DFT results

1. Cl/Mo(100) at a coverage of 5.1 atoms/nm², recoil ejection of MoCl from the surface, MoCl incl. shared ligands, outward surface-normal recoil of 8.187 eV (one trajectory), 9 Mo-Mo and 1 Cl-Mo surface bonds, Mo 2.12 Å below the top atom, 0.79 nm² cell, 0 K: r²SCAN molecular dynamics perpendicular kinetic energy E$_{⊥}$ of MoCl at 15.91 fs 6.84 eV, perpendicular kinetic energy E$_{⊥}$ of MoCl at 33.62 fs 4.98 eV, perpendicular kinetic energy E$_{⊥}$ of MoCl at 53.78 fs 3.64 eV, perpendicular kinetic energy E$_{⊥}$ of MoCl at 76.45 fs 2.65 eV, perpendicular kinetic energy E$_{⊥}$ of MoCl at 105.03 fs 1.85 eV, perpendicular kinetic energy E$_{⊥}$ of MoCl at 135.85 fs 1.28 eV